Simulation summary

crystal  space group  case  theory  remark  result
Ti2MoPd  P4/mmm  Cr substituting for Mo, 1 in 8  MS0  -  electronic density of states near the Fermi level (within about 0.4 eV) 0.697 states/eV per atom
orthorhombic NaC(010) surface  Immm  film thickness 16.2 Å  HLE17  -  E_vac − E_CBM 2.1 eV
hexagonal Nb4InC2Bi  P-6m2  -  PBEsol  without LO-TO splitting  maximum zone-center phonon frequency (no LO-TO splitting) 637 cm⁻¹
tetragonal LaNiRuGe2(100) surface  I-4m2  film thickness 6.1 Å  HSE06  -  theoretical energy band gap 0.0 eV